First-principles data

GGA-PBEsol predicts that CaZnCu [P4/nmm] has a room-temperature resistivity of 13 micro-ohm cm. MACE-MPA-0 (machine-learned potential) gives D03 Fe3Ge (+2.4% strain along [111], no Poisson relaxation) (remark: without LO-TO splitting) a highest Γ-point phonon frequency of 239 1/cm. LDA (VWN) predicts that TiHfSi [#139] has a mean density of states in a window of roughly ±0.2 eV centred on EF of 0.884 states/eV per atom. r²SCAN predicts that silver aluminium sulfide [#33] (at 4 gigapascals) has a lowest ω_opt(Γ) (< 0 if imaginary) of 33.57 1/cm, a one-third of the trace of the high-frequency dielectric tensor of 5.344 and a long-wavelength refractive index n∞ averaged over polarisation directions of 2.312. Experiment gives AgAlS2 (chalcopyrite, I-42d) at ambient pressure a refractive index of 2.3. GGA-PBEsol predicts that ZnZrSc2C [#123] has a mean density of states in a window of roughly ±0.4 eV centred on EF of 0.829 states/eV per atom and a frequency of the highest optical mode at Γ in the computed cell of 561.1 1/cm. MACE-MPA-0 (machine-learned potential) predicts that magnesium boron nitride [#176] has an E_form of -0.9 eV atom⁻¹. HSE gives W2AlGaS8 [Cm] (+2.25% shear strain between [010] and [100]) a calculated minimum direct band gap of 1.054 eV. r²SCAN gives LaFeGe3 [I4mm] (-2.25% biaxial strain in the (001) plane) a perpendicular strain ε⊥ along the (001) normal of 1.720 %. HISS predicts that TaIn2AsO8 [#65] has a B0 of 222 GPa. HSE12s predicts that AlB2-type scandium diboride [#191] (-1.6% (0001) biaxial strain) has a calculated electronic band gap of 0.0 eV. When unstrained ScB2 (P6/mmm) is measured, the band gap is 0 eV (a metal, no gap). r²SCAN gives TaPtCu4 [F-43m] a lattice parameter a of 6.740 Å, a theoretical density of 13.67 g/cm³ and an average nearest-neighbor distance of 2.519 Å. SOGGA predicts that Sc2B [#166] (fixed Y2B cell) (remark: without LO-TO splitting) has a highest Γ-point phonon frequency of 477 1/cm.